With r2SCAN+rVV10, we obtain for one Kr atom in amorphous Y2Si2O7 (at one cell's bottleneck, in a ring of 4 Y, 3 Si and 7 O atoms, centred 0.24 Å from the nearest atom of the undisturbed glass, closest contact Kr to O 2.57 Å, at the transition state) (remark: a learned potential made the glass; bonds of the glass change; a lower path may be missing) a Kr Bader charge of 0.01 e, a maximum atomic displacement of the glass of 2.60 angstrom, a strain energy E$_{strain}$ of the host glass of 3.55 eV and a strain energy not recovered on removing the gas of 2.12 eV. Calculations on one Kr atom in MgAl$_2$O$_4$ in non-crystalline form (at one cell's bottleneck, in a ring of 5 Al, 1 Mg and 6 O atoms, centred 1.3 Å from the nearest atom of the undisturbed glass, closest contact Kr to O 2.50 Å, at the transition state) with r2SCAN+rVV10 (remark: a learned potential made the glass; bonds of the glass change; a lower path may be missing) yield a Kr Bader charge of -0.03 e, a maximum atomic displacement of the glass of 1.31 angstrom, a strain energy E$_{strain}$ of the host glass of 3.92 eV and a strain energy not recovered on removing the gas of 0.26 eV.